Calculations on orthorhombic silver thioantimonite [P2_12_12_1] with r2SCAN yield a donor level depth EC − ED (hydrogenic model) of 76.7 meV, an effective Bohr radius of a hydrogenic donor of 8.7 angstrom and a static relative permittivity εr screening a point charge of 11.0.

With r2SCAN, we obtain for the tetragonal SrCoGe3 (103) surface [I4mm] (spin-paired calculation) a surface energy γ of 1.1 J/m2.

Calculations on rhombohedral Ba3Mg2 [R-3] with r2SCAN yield an enthalpy of formation of 0.0 eV per atom.

Calculations on trigonal aluminium arsenate [P3_121] with r2SCAN yield a density ρ of 3.34 g/cm^3, a signed distance to the hull of all other phases (positive above) of -91 meV per atom and a cohesive energy per atom of 5.15 eV per atom. Experiment gives it a density of 3.25 g/cm³ (trigonal, 298 K).

Calculations on WC-type ZrSe with r2SCAN yield an area fraction of {0001} facets in the Wulff shape of 6 %.

Calculations on cinnabar-type mercuric telluride with r2SCAN+rVV10 yield a calculated band gap of 0.7 eV. Measurements on HgTe (F-43m) find a band gap of 0.0 eV (300 K).

Calculations on hexagonal ordered Mg0.7Zn0.3O [P-6m2] with HSE06 yield a calculated band gap of 4.0 eV.

Calculations on the rhombohedral La3ErO6 (21-34) surface [R-3] with r2SCAN (remark: 4f levels left out) yield an IP of 4.3 eV.

Calculations on the (131) surface of Ni3V2O8 [Cmce] with r2SCAN yield a surface energy γ of 1.1 J/m2.

Calculations on the v_Se[0] defect in tetragonal Sr3Ge4Se [I4/mcm] with r2SCAN yield a net moment change per monovacancy (ΔM_vac) of 0.00 Bohr magnetons.

Calculations on orthorhombic LiPt2Cu3 [Pmmm] with r2SCAN yield a density ρ of 12.69 g/cm^3, a signed distance to the hull of all other phases (positive above) of 56 meV per atom, a cohesive energy per atom of 4.37 eV per atom and a density of states at the Fermi level of 0.33 per eV per atom.

With PBEsol, we obtain for the (201) surface of Ta3W5Mo4 [C2/m] a surface energy γ of 3.6 J/m2.

Calculations on orthorhombic ordered Mg0.75Cd0.25O [Cmmm] with r2SCAN yield an enthalpy of formation of -2.5 eV per atom.

With r2SCAN, we obtain for triclinic Ca23ZrW7PoO48 [P-1] an enthalpy of formation of -3.0 eV per atom.

With r2SCAN+rVV10, we obtain for the monoclinic ordered In0.3Al0.7Sb (130) surface [Cm] a surface energy γ of 0.6 J/m2.

Calculations on monoclinic Li2BiSbO6 [P2/c] with r2SCAN yield an enthalpy of formation of -1.6 eV per atom.